## (010) SnGe₂Te₃ surface (Cm), 4.2 Å slab
DFT-PBE results
remark: doubtful: it includes the strain energy of another functional's geometry
surface energy σ: 0.15 J/m²

## (100) Ti₂WSi₆ surface (C2/m), 8.1 Å slab
PET-MAD-S 1.6 (machine-learned potential) results
surface energy σ: 1.60 J/m²